Simulation summary

Compound, Space group, Case, Theory, Remark, Result
rutile tin dioxide, "P4_2/mnm, No. 136", Sb–Ta defect pair (Sb_Sn–Ta_Sn), PBE0, at or just beyond a band edge in HSE06, trap level Et − Ev (0/2+) 3.39 eV; trap depth Ec − Et (0/2+) 0.16 eV
MgCd2Se3, Imm2, "(010) surface, ending in CdSe over MgSe, from the bulk band edges", r²SCAN+rVV10, -, valence band maximum below the vacuum level 6.36 eV
RuErSi, "Pnma, No. 62", "(100) face, terminated by Er over Ru", DFT (r2SCAN), -, work function φ 2.73 eV
ordered Mg0.5Cd0.5O, "R3m, No. 160", "N substitutional on O, site 3a at 0 0 0.89", r²SCAN with HSE06 band edges, -, unpaired electron count at charge +1 2; unpaired electron count at charge 0 1; unpaired electron count at charge -1 0.00
magnesium cyanamide (MgCN2), "R-3m, No. 166", "vanadium substitutional on Mg, in the growth that favours it most", r²SCAN with HSE06 band edges, -, defect formation energy of the -3 charge state for EF at the valence band edge 15.73 eV
YSbSe3, "P2_1/m, No. 11", vacant Sb site, r²SCAN+rVV10 with HSE06 band edges, -, luminescence band width at 300 K for capture of an electron by the defect with charge -2 0.31 eV
Mg2CdSe3, Cc, Se on Cd's site, r²SCAN+rVV10 with HSE06 band edges, -, ZPL energy for electron capture by the +1 charge state 2.04 eV; structural relaxation energy after a defect of charge +1 captures an electron 0.66 eV; mean phonon energy of the q → q − 1 electron-capture transition with q = +1 24 meV; classical barrier for electron capture by multiphonon emission at a center of charge +1 0.72 eV; vertical emission energy for radiative electron capture by the +1 state 1.38 eV; luminescence band width at 300 K for capture of an electron by the defect with charge +1 0.45 eV
Heusler FeCo2Si, -, "neutral vacant Co site, Co-rich", DFT (r2SCAN), -, ΔEf 1.11 eV
C2H4CuN8O2, P-1, "(010) surface, ending in NH over N", r²SCAN+rVV10, -, height of occupied surface states above the valence-band maximum (VBM) 0.12 eV; average surface stress (fxx + fyy)/2 (positive in tension) -0.1 N/m
cubic Laves phase LuAl2, Fd-3m, "(110) surface, ending in half a plane of Al over LuAl", DFT (r2SCAN), -, surface energy σ 1.51 J m⁻²
C12H10Dy2O16, "P-1, No. 2", "vacant O site, site 2i at 0.02 0.82 0.51, in equilibrium with the phases into which the crystal would decompose", r²SCAN+rVV10 with HSE06 band edges, -, defect formation energy of the +2 charge state for EF at the valence band edge -2.53 eV; defect formation energy of the +1 charge state for EF at the valence band edge 0.40 eV; defect formation energy of the 0 charge state for EF at the valence band edge 1.54 eV
paracostibite (cobalt antimony sulfide), -, "(010) face, terminated by Sb over Co", DFT (r2SCAN), -, perpendicular relaxation of the outermost antimony atoms away from the slab's central plane 0.03 Å